DFT results

At the ωB97M-V/C-PCM//B3LYP-D4 level, the aqueous reaction H15FSi10 (SMILES F[Si]12[SiH2][SiH]3[SiH2][SiH]([SiH2][SiH]([SiH2]3)[SiH2]1)[SiH2]2) + S(O)2(OH)(OOH) → H15FOSi10 (SMILES F[Si]12O[SiH2][SiH]3[SiH2][SiH]([SiH2][SiH]([SiH2]3)[SiH2]1)[SiH2]2) + H2SO4 (1 M undissociated species in pure water, implicit solvent only) (remark: checked against only a few measurements) shows a ΔG of reaction (25 °C) of -523.0 kJ/mol.

At the r²SCAN level, an O atom (bonded to 1 In and 3 Zn; 2.99 Å from the defect) at an O vacancy (charge 0; the missing O was bonded to 2 In and 1 Zn; nearest metals In at 1.6 Å, Zn at 1.6 Å, In at 2.1 Å, Zn at 2.9 Å and Zn at 3.2 Å) in non-crystalline In-Zn oxide of metal composition In:Zn = 1:2 (remark: not checked against measurements; a learned potential made the glass; with the core hole its sign may differ) shows an initial-state O 1s binding energy relative to the average for oxygen in the defect-free film of 0.24 eV and an initial-state O 1s core-level binding energy shift relative to the same atom in the defect-free structure of -0.01 eV.

According to RPBE//rev-vdW-DF2, Mo(HBr)NBr3* → MoNBr3* + HBr* on the Mo/N-terminated β-Mo2N(001) surface (remark: this method puts whole depositions too far uphill) has a reaction energy at infinite separation of the adsorbed species of -0.07 eV.

According to r2SCAN+rVV10, a substrate-free film of 7 cation layers cut parallel to (0001) from a wurtzite-type ZnO crystal (P63mc) (2×2 periodicity with 2 × (OH⁻ on the positive-polarization face + H⁺ on the negative-polarization face), Be_Zn doping of 1 per 36 Å² cell in the middle layers) (remark: not checked against measurements) has an average bond-vector change from doping in cation layer 1, counting from the positively polarized face of 0.01 Å, an average bond-vector change from doping in cation layer 2, counting from the positively polarized face of 0.03 Å, an average bond-vector change from doping in cation layer 3, counting from the positively polarized face of 0.07 Å, an average bond-vector change from doping in cation layer 4, counting from the positively polarized face of 0.16 Å, an average bond-vector change from doping in cation layer 5, counting from the positively polarized face of 0.09 Å and an average bond-vector change from doping in cation layer 6, counting from the positively polarized face of 0.03 Å.

According to HSE06 on r2SCAN geometries, a Zn atom (bonded to 4 O; 2.93 Å from the defect) at an O vacancy holding two H (charge 0; as two H on metals; the missing O was bonded to 3 Ga; nearest metals Ga at 1.8 Å, Ga at 2.1 Å, Ga at 2.2 Å, Ga at 3.1 Å and Zn at 3.4 Å) in non-crystalline Ga-Zn oxide of metal composition Ga:Zn = 5:1 (remark: such values missed their lab check; a learned potential made the glass) has a ⁶⁷Zn quadrupole coupling constant (C_Q) of -17.9 MHz.

At the r2SCAN+rVV10 level, Hf(NMe2)4 adsorbed on Pt(111), with a quarter layer of O in fcc hollows (2×2) (coverage 0.94 per nm², intact) (remark: not checked against measurements; partly dissociated, with a bond stretched by over 18%; at best metastable, as a reacted form is lower in r2SCAN+rVV10; a bond of the surface opens) shows an adsorption energy, negative when adsorption is favourable of -3.27 eV.

At the r²SCAN level, interstitial Cl in amorphous In-Ga-O with an In/Ga atomic ratio of 3/1 (charge -1, as a chloride ion, with Cl bonded to In at 2.63 Å, In at 2.63 Å, In at 2.75 Å, In at 2.85 Å) (remark: a learned potential made the glass) shows a highest harmonic LVM wavenumber of the defect in a rigid host of 242 1/cm and a Bader charge of that Cl of -0.67 e.

According to rev-vdW-DF2, CH3OH adsorbed on the Mo(110) surface precovered with 1.7 × 10^14 C6H6/cm² (surface cell area 1.75 nm²) (remark: this method missed its lab check on clean surfaces; the clean surface's cell may differ in width) has a ΔΔE_ads vs. clean surface (positive = weaker binding) of 0.09 eV.